First-principles data

In5P4As (I-4) by DFT (PBEsol) -> conduction-band effective mass 0.03 m₀
SnTaNbO₆ (No. 8) by OFR2 -> conduction-band effective mass 0.98 m₀
calcium metaborate (No. 66) by DFT (PBEsol) -> conduction-band effective mass 1.15 m₀
LiHfRhSi (No. 216) by DFT (PBEsol) (remark: doubtful: two programs disagree under PBEsol) -> conduction-band effective mass 1.13 m₀
Mg₂AsPSe₆ (No. 146) by r²SCAN+rVV10 -> conduction-band effective mass 0.60 m₀
Fr2ZnF4 (I4/mmm) by r²SCAN+D4+SOC -> conduction-band effective mass 0.37 m₀
RbMgAgTe₂ (No. 119) by TASK -> conduction-band effective mass 0.26 m₀
Ca₂SeH₂ (No. 139) by r2SCAN meta-GGA -> conduction-band effective mass 0.50 m₀
BaInSnH (No. 156) by DFT (PBEsol) -> conduction-band effective mass 0.04 m₀
NaAgO (No. 67) by TASK -> conduction-band effective mass 1.24 m₀
Al₄SeS₃Cl₄ (No. 156) by rSCAN (remark: doubtful) -> conduction-band effective mass 0.45 m₀
CaZn₄Se₄Te (No. 44) by DFT (PBEsol) -> conduction-band effective mass 0.12 m₀
AgAlGeSe₄ (No. 82) by HSE06 hybrid DFT -> conduction-band effective mass 0.21 m₀
Na₂PdO₃ (No. 12) by DFT (PBEsol) -> conduction-band effective mass 1.34 m₀
PbMgC₂O₆ (No. 148) by HISS (remark: doubtful) -> conduction-band effective mass 1.38 m₀
Ga₅NP₃As (No. 44) by MS2 -> conduction-band effective mass 0.11 m₀
NaLu₂NbO₆ (No. 146) by SOGGA (remark: doubtful) -> conduction-band effective mass 2.80 m₀
Mg₂CdC₃N₆ (No. 12) by DFT-LDA -> conduction-band effective mass 1.07 m₀
Ba₄Hf₃TiO₁₂ (No. 38) by r2SCAN meta-GGA -> conduction-band effective mass 2.20 m₀
Mg₄ZnSe₂Te₃ (No. 160) by HSE06 hybrid DFT -> conduction-band effective mass 0.20 m₀
HfZrN₂O (No. 107) by r2SCAN meta-GGA (remark: doubtful) -> conduction-band effective mass 0.36 m₀
SrGaAlTe₂S₂ (No. 30) by mBEEF -> conduction-band effective mass 0.42 m₀
CrGaV₂O₈ (No. 12) by DFT (PBEsol) -> conduction-band effective mass 1.18 m₀
Cs₂H₂FI₃ (No. 42) by optB88-vdW -> conduction-band effective mass 0.34 m₀
Na3WO3F3 (R3) by SOGGA11 -> conduction-band effective mass 4.24 m₀
Ca₂In₄SO₇ (No. 160) by r²SCAN+D3(BJ)-ATM -> conduction-band effective mass 0.29 m₀
Al₄SiO₈ (No. 12) by r²SCAN+D3(BJ)-ATM -> conduction-band effective mass 0.41 m₀
HfTi₂Pt₄P₄ (No. 121) by DFT (PBEsol) -> conduction-band effective mass 0.66 m₀
Pb₂HfSe₄ (No. 139) by r2SCAN meta-GGA (remark: doubtful) -> conduction-band effective mass 0.25 m₀
SrV₂PdS₈ (No. 147) by r2SCAN meta-GGA -> conduction-band effective mass 0.75 m₀
Al₃GaTe₆ (No. 1) by DFT (PBEsol) -> conduction-band effective mass 0.30 m₀
InGaY₄N₆ (No. 8) by vdW-DF3-opt2 -> conduction-band effective mass 0.24 m₀